Calculated properties

Calculations on the reaction chain-C6* → CCCC* + C2* on Ir(211) (chain-C6: a chain of bare carbon atoms) with r2SCAN+rVV10//rev-vdW-DF2 (remark: not checked against measurements) yield a reaction energy with each species adsorbed separately of -0.94 eV.

With CCSD(T)//ωB97X-D3(BJ), we obtain for gaseous CHClI2 (name: chlorodiiodomethane) (remark: not checked against measurements; not a one-electron transition, so may not be a spectrum's first strong band) a vertical electron detachment energy of the weakly bound anionic fragment complex of 3.38 eV.

Calculations on an adlayer of atomic Ta on Si-terminated TaSi2(10-12) (1.53 nm² cell) with rev-vdW-DF2 yield a work function at a coverage of 0.7 per nm² of 4.57 eV and a q_Bader per adsorbate (average, 0.7 nm⁻²) of 0.60 e.

With r2SCAN+rVV10//rev-vdW-DF2, we obtain for the decomposition of chemisorbed or physisorbed CH3N(CH3)CCH2 to surface-bound CH3N(CH3)CCH and H on Al/Ni-terminated NiAl(110) (remark: the same calculation in rev-vdW-DF2 missed its lab check) a reaction barrier measured from the adsorbed reactant of 0.81 eV.